First-principles data

Task: estimate the r²SCAN+rVV10//rev-vdW-DF2 result for the elementary step O₂* → 2O* on Ru(101̄5) with an O precoverage of 8.9 × 10¹⁴ atoms/cm² (1.35 nm² cell) (remark: the same calculation in rev-vdW-DF2 missed its lab check on clean surfaces' barriers; the layer rearranges into a higher form than its reference, and a lower one may exist; the search may have missed a lower arrangement of the layer).
Answer: E_a from the adsorbed reactant 0.48 eV, reverse reaction barrier with respect to separately adsorbed products 2.62 eV and transition-state energy relative to that on the clean surface, both referenced to the gas phase 1.48 eV

Task: estimate the RPBE//rev-vdW-DF2 result for Mo(C₆H₆)(CO)₃* → Mo(CO)₃* + C₆H₆* on Mo(110) precovered with 11.4 O atoms/nm² (1.75 nm² cell) (remark: the layer rearranges into a higher form than its reference, and a lower one may exist; the layer has a lower arrangement that the search missed; the surface itself rearranges; only an estimate, as no saddle converged; the reactant is unbound in this method, so this means little).
Answer: E_a from the adsorbed reactant 2.46 eV